At the r²SCAN+rVV10 level, (cyclopentadienyl)indium adsorbed on a full inhibitor layer of (dimethylamino)trimethylsilane (bound by SiMe3(NMe2) + H* → SiC3H9* + C2H7N; 2.5 per nm²), less one molecule per cell, on OH-terminated amorphous HfO2 (6.7 OH nm⁻²) (1.19 nm² cell) (remark: not checked against measurements; one patch of a glass that a learned potential made) shows a molecular ΔE_ads (negative for binding) of -0.74 eV.
At the rev-vdW-DF2//r²SCAN+rVV10 level, dicarbonyl(cyclopentadienyl)(ethyl)ruthenium adsorbed on a full inhibitor layer of acetic acid (bound by AcOH → C2H3O2* + ½ H2; 5.6 per nm²), less one molecule per cell, on bare TiN(100) (1.78 nm² cell) (remark: not checked against measurements) shows a molecular ΔE_ads (negative for binding) of -1.04 eV.
According to rev-vdW-DF2//r²SCAN+rVV10, tricarbonyl(trimethylenemethane)ruthenium adsorbed on a full inhibitor layer of phenol (bound by phenol → C6H5O* + H*; 1.7 per nm²) on amorphous Si3N4 with 4.3 NH2 and 4.3 NH per nm² (1.16 nm² cell) (remark: not checked against measurements; one patch of a glass that a learned potential made; the slab has a lower form) has a molecular ΔE_ads (negative for binding) of -0.64 eV.
According to r²SCAN+rVV10, bis(acetylacetonato)dioxomolybdenum adsorbed on a full inhibitor layer of acetylacetone (enol) (bound by Hacac → C5H7O2* + ½ H2; 2.7 per nm²) on clean W(110) surface (1.48 nm² cell) (remark: not checked against measurements) has a molecular ΔE_ads (negative for binding) of -0.92 eV.
According to RPBE//r²SCAN+rVV10, RuO4 adsorbed on bare Cu(100) (1.01 nm² cell) (remark: not checked against measurements) has a molecular ΔE_ads (negative for binding) of -1.23 eV.
At the r²SCAN+rVV10 level, (1-ethyl-1,4-cyclohexadiene)(ethylbenzene)ruthenium adsorbed on a full inhibitor layer of (dimethylamino)trimethylsilane (bound by SiMe3(NMe2) → SiC5H14N* + ½ H2; 1.9 per nm²) on clean Ru(0001) surface (1.57 nm² cell) (remark: not checked against measurements) shows a molecular ΔE_ads (negative for binding) of -0.78 eV.
According to rev-vdW-DF2//r²SCAN+rVV10, RuO4 adsorbed on Si0.5Ge0.5(100) with Si–Ge dimers each carrying OH on the Si and H on the Ge, the OH alternating sides along the row (1.22 nm² cell) (remark: not checked against measurements; a lower, reacted state exists; an electron probably moves on adsorption; one random arrangement of the alloy) has a molecular ΔE_ads (negative for binding) of -0.75 eV.
At the r²SCAN+rVV10 level, MoO2Cl2 adsorbed on a full inhibitor layer of butanethiol (bound by BuSH + OH* → C4H9S* + H2O; 5.7 per nm²) on wurtzite CoO(0001) with 5.7 bridging OH per nm² (a model of cobalt's native oxide) (1.40 nm² cell) (remark: not checked against measurements) shows a molecular ΔE_ads (negative for binding) of -0.35 eV.
According to rev-vdW-DF2//r²SCAN+rVV10, triisobutylaluminium adsorbed on a full inhibitor layer of (dimethylamino)trimethylsilane (bound by SiMe3(NMe2) + H* → SiC3H9* + C2H7N; 2.8 per nm²), less one molecule per cell, on amorphous SiO2 with 4.1 OH per nm² (1.45 nm² cell) (remark: not checked against measurements; one patch of a glass that a learned potential made; the slab has a lower form) has a molecular ΔE_ads (negative for binding) of -0.89 eV.
According to optB88-vdW//r²SCAN+rVV10, (cyclopentadienyl)tris(dimethylamido)hafnium adsorbed on Si(100)-(2×1):Cl with one Cl per dimer atom (1.18 nm² cell) (remark: not checked against measurements; an electron probably moves on adsorption) has a molecular ΔE_ads (negative for binding) of -0.82 eV.
At the rev-vdW-DF2//r²SCAN+rVV10 level, tetrakis(dimethylamido)hafnium adsorbed on a full inhibitor layer of (dimethylamino)trimethylsilane (bound by SiMe3(NMe2) → SiC5H14N* + ½ H2; 1.9 per nm²) on uncovered cubic TaN(100) in a distorted form (1.54 nm² cell) (remark: not checked against measurements; its electronic state is in doubt; the ideal slab's distortion is peculiar to this cell) shows a molecular ΔE_ads (negative for binding) of -0.85 eV.
At the rev-vdW-DF2//r²SCAN+rVV10 level, MoO2Cl2 adsorbed on a full inhibitor layer of butylsilane (bound by SiH3(nBu) + H* → SiC4H11* + H2; 2.7 per nm²) on OH-terminated amorphous Al2O3 (7.2 OH nm⁻²) (1.11 nm² cell) (remark: not checked against measurements; one patch of a glass that a learned potential made; the slab has a lower form) shows a molecular ΔE_ads (negative for binding) of -0.62 eV.